clean a-InGaZnO₄ slab, surface Ga atom (bonded to 3 O, and to Cl of the adsorbate; 1.1 Å below the adsorbate-free surface's top heavy atom) beside reacted SiHCl3 (split into Cl2HSi (on O and Zn) and Cl (on Ga)), surface coverage 0.86 nm⁻² / r2SCAN ΔSCF on r2SCAN+rVV10 geometries (remark: its lab check passed, but had no case like this; one small patch, and a learned potential made the glass; other products may be lower) / binding energy offset of the gallium 2p3/2 photoemission peak from the substrate's own peak: 0.70 eV / Ga 2p3/2 core-level shift excluding final-state screening, relative to the same line of the substrate: 0.40 eV / ΔBE_final(Ga 2p3/2) vs. substrate peak: 0.30 eV
clean (101̄0) surface of GaN, surface Ga atom (bonded to 4 N, and to Hf of the adsorbate; 1.2 Å below the adsorbate-free surface's top heavy atom) beside the adsorbed product of the step HfCl4 → HfCl3* + Cl*, surface coverage 1.01 nm⁻² / PBEsol ΔSCF on r2SCAN+rVV10 geometries (remark: its lab check passed, but had no case like this; the product may have lower forms) / binding energy offset of the gallium 2p3/2 photoemission peak from the substrate's own peak: 0.48 eV